rock salt ZrN, diffusion of N-site O via N vacancies, path: the lowest for long-range travel | RPBE (remark: a rival form or path lies close; not checked against measurements) | lowest eigenvalue of the saddle-point elastic dipole tensor relative to the orientation-averaged ground state (positive for lattice expansion): 4.4 eV | intermediate principal value of the saddle-point elastic dipole tensor relative to the orientation-averaged ground state (positive = expansive): 10.2 eV | ΔP$_{max}$, largest principal elastic dipole of the transition state after subtracting the orientation-averaged ground-state dipole (positive for dilatation of the crystal): 19.9 eV
gas-phase ion-pair formation e⁻ + NiCpF → NiCp⁺ + F⁻ + e⁻ | ωB97M-V//ωB97X-D3(BJ) (remark: not checked against measurements) | minimum energy thermochemically required for the reaction at 0 K: 8.70 eV
amorphous In-Ga-Zn oxide (In:Ga:Zn = 3:1:1), O atom (bonded to 2 In and 1 Ga; to 3 In without the defect; 3.32 Å from the defect) at interstitial H (charge -1; as a hydroxyl; nearest metals Ga at 2.3 Å, In at 2.5 Å, In at 2.5 Å, In at 2.8 Å and Ga at 2.9 Å) | HSE06 on r2SCAN geometries (remark: such values missed their lab check; a learned potential made the glass; it may ionize in a larger cell; metals trap two of the electrons, and in HSE06 such forms are almost never as stable as charge +1; includes a lasting rearrangement of the glass; the sign means little, as η is near 1) | electric quadrupole coupling constant C_Q of the O-17 nucleus: -1.50 MHz
Ga(NMe2)3 adsorbed on hydroxylated wurtzite ZnO(10-10), with 3.0 terminal OH, 3.0 bridging OH and 3.0 H2O per nm², coverage 0.75 per nm², intact | r2SCAN+rVV10 (remark: at best metastable, as a reacted form is lower in r2SCAN+rVV10; a bond of the surface opens) | surface deformation energy: 0.85 eV | deformation energy of the adsorbate: 0.79 eV | interaction energy (E$_{int}$) of the distorted fragments, adsorbate and surface: -3.35 eV | ΔE$_c$,nl on adsorption (nonlocal dispersion term): -0.71 eV